{"compound": "amorphous 2:3:1 indium-gallium-zinc oxide", "system": "O atom (bonded to 1 In and 3 Ga; to 1 In and 2 Ga without the defect; 3.53 Å from the defect) at an O vacancy holding two H (charge +2; as one H on metal and a hydroxyl; the missing O was bonded to 1 In and 2 Ga; nearest metals Ga at 1.9 Å, In at 1.9 Å, Ga at 3.1 Å, Ga at 3.2 Å and Ga at 3.6 Å)", "method": "LAK on r2SCAN geometries", "remark": "such values missed their lab check; a learned potential made the glass; includes a lasting rearrangement of the glass", "¹⁷O QCC (C_Q) [MHz]": -2.37}